Computed values

| Compound | Symmetry | Case | Theory | E$_{vac}$ − E$_{CBM}$ [eV] |
|---|---|---|---|---|
| chalcopyrite GaAlAs$_2$ | - | (110)-oriented surface, film thickness 10.0 Å | r2SCAN | 4.28 |
| SrPb$_2$Te$_3$ | P$\bar{3}$m1 | (10$\bar{1}$0)-oriented surface, film thickness 11.9 Å | r2SCAN | 3.97 |
| Pb$_2$CdSeTe$_2$ | C2/m | (110)-oriented surface, film thickness 12.5 Å | HSE06 | 3.56 |
| Na$_2$CdSnS$_4$ | I$\bar{4}$ | (100)-oriented surface, film thickness 9.7 Å | PBEsol | 3.72 |
| Mg$_2$SiO$_4$ | Fddd | (010)-oriented surface, film thickness 4.7 Å | HSE06 | 3.17 |
| CdZn4S5 | Imm2 | (100) surface, 7.7 Å film | r2SCAN+D3(BJ) | 3.54 |
| AuSbS$_2$ | P$\bar{1}$ | (001)-oriented surface, film thickness 11.9 Å | HSE06 | 4.22 |
| AlB2N3 | P63/mcm | sheet, 2 layers | rVV10 | 2.13 |